Simulation summary

Task: estimate the detailed balance with unit sticking on RPBE//rev-vdW-DF2 result for the acetylacetonate species Zn(C<sub>2</sub>H<sub>5</sub>)(acac) adsorbed on the (110) face of molybdenum (acac: acetylacetonate) (remark: the same calculation in rev-vdW-DF2 missed its lab check on binding energies; some starts fell apart, so it may be short-lived).
Answer: base-10 logarithm of the desorption rate constant in s⁻¹ at 200 °C 6.9, base-10 logarithm of the desorption rate constant in s⁻¹ at 300 °C 9.2 and base-10 logarithm of the desorption rate constant in s⁻¹ at 400 °C 10.7